A C atom (in C4H10Al; bonded to 2 H, C and Al; one of 2 alike) of reacted AlEt3 (split into C4H10Al (on O) and C2H5 (on Si)) on amorphous SiO₂ surface with Si-CH₃ species at an areal density of 4.1 nm⁻² (surface concentration Γ = 0.69 nm⁻²) was studied in r2SCAN ΔSCF on r2SCAN+rVV10 geometries (remark: its lab check passed, but had no case like this; one small patch, and a learned potential made the glass; other products may be lower), where its C 1s BE (vs. E_vac of the adsorbate-free surface, one-point calibration to experiment) equals 289.10 eV.

A C atom (in C2H5; bonded to 2 H and C, and to 3 Ru of the surface) of the adsorbed product of the step ZnEt2 → ZnEt* + Et* on bare (0001)-oriented ruthenium surface (surface concentration Γ = 0.99 nm⁻²) was studied in RPBE ΔSCF on r2SCAN+rVV10 geometries (remark: its lab check passed, but had no case like this; the product may have lower forms), where its EB(C 1s) (EF = 0, calibrated to one experimental line) equals 284.43 eV.